{"compound": "Sb2Te3 (010) surface", "space_group": "Immm", "system": "12.5 Å film", "method": "PET-MAD-S 1.6 (machine-learned potential)", "γ_surf [J m⁻²]": 0.2}